With Boltzmann equation in PET-MAD, on a structure that the potential relaxed and DFT didn't, we obtain for Ca3N2 (space group Ia-3) (temperature: 300) a share of the lattice thermal conductivity that is tunnelling between modes at 300 K by the Boltzmann equation in a learned potential of 15.03 %, a share of the heat-carrying phonons' scattering that is by four-phonon collisions at 300 K by the Boltzmann equation in a learned potential of 2.0 %, a free path beyond which half of the heat is carried at 300 K by the Boltzmann equation in a learned potential of 43.9 nm, a lattice thermal conductivity along a at 300 K by the Boltzmann equation in a learned potential of 5.48 W/(m K), a lattice thermal conductivity along b at 300 K by the Boltzmann equation in a learned potential of 5.48 W/(m K) and a lattice thermal conductivity along c at 300 K by the Boltzmann equation in a learned potential of 5.48 W/(m K). With DFT (r2SCAN), we obtain for LiCu (space group No. 221) a redness a* less yellowness b* of -10. Calculations on BiGeO$_{4}$ (space group No. 13) with r²SCAN+rVV10 yield a formation energy of -1.43 eV/atom. Calculations on VO$_{2}$F (space group No. 62) with r²SCAN+rVV10 yield a formation energy of -2.66 eV/atom. With AMSET (on r²SCAN's bands), we obtain for Ga5P3Se3 (space group Pmm2) (wavelength: 430, thickness: 400, diameter: 20, bias: 0.8, gap: HSE06, bands: semilocal) a mobility of electrons in the photodiode of 331.6 cm²/(V s) and a mobility of holes in the photodiode of 38.0 cm²/(V s). With hybrid DFT (HSE06), we obtain for ThTc2H6 (space group Pnma) a net magnetic moment of 0.00 μB/atom. With DFT (r2SCAN), we obtain for Na$_{4}$F (space group No. 166) a density of 1.43 g/cm³, an energy above competing phases of 60 meV/atom, a cohesive energy of 2.16 eV/atom and a states at Fermi level of 0.26 per eV per atom. With phonons alone in PBEsol, at 300 K, we obtain for PdPtSi (space group P-62m) a mean free path of electrons at 300 K of 12.4 nm. Calculations on BaCa$_{2}$Bi$_{3}$ (space group No. 63) with rev-vdW-DF2 yield a volume of 37.6 Å³/atom. With DFT (r2SCAN), we obtain for ZrTa$_{2}$O$_{7}$ (space group No. 5) a bulk modulus of 204 GPa. Calculations on RhAsS (space group No. 198) with hybrid DFT (HSE06) yield a theoretical least direct gap of 2.27 eV. With DFT (r2SCAN), we obtain for In$_{2}$ThO$_{4}$ (space group No. 123) a density of 7.39 g/cm³, an energy above competing phases of 73 meV/atom and a cohesive energy of 5.77 eV/atom. With DFT (r2SCAN), we obtain for the (112) Na$_{4}$CdTl$_{3}$ surface (space group No. 115) a work function of 3.13 eV. Calculations on Ba8Fe7GaSi4O28 (space group P1) with r²SCAN+U yield a bulk modulus of 89 GPa. With DFT (r2SCAN), we obtain for Rb$_{2}$CdGe (space group No. 63) a shear modulus of 8 GPa and a Young's modulus of 20 GPa. Calculations on CuBSeS (space group Cc) with DFT (r2SCAN) yield a bulk modulus of 109 GPa.